Si0.59375Ge0.40625/Si0.90625Ge0.09375 on Si0.90625Ge0.09375(001) | HSE06 + SOC | electron barrier from the first layer into the second: -0.123 eV | hole barrier from the first layer into the second: 0.327 eV | calculated first layer's gap: 0.876 eV | calculated second layer's gap: 1.08 eV
BaPdS2 (110)/GaSe (0001) [P6_3/mmc] interface | r2SCAN+rVV10 with HSE06 band edges | valence offset (film less substrate): 0.940 eV | conduction offset (film less substrate): 0.348 eV
AgInSe2 (101)/Cu2O (110) interface, lattice match 2 | r2SCAN+rVV10 with HSE06 band edges | valence offset (film less substrate): -0.249 eV | conduction offset (film less substrate): -1.32 eV
KBiS2 (10-14)/hexagonal MoTe2 (0001) interface | r2SCAN+rVV10 with HSE06 band edges | valence offset (film less substrate): -0.316 eV | conduction offset (film less substrate): 0.168 eV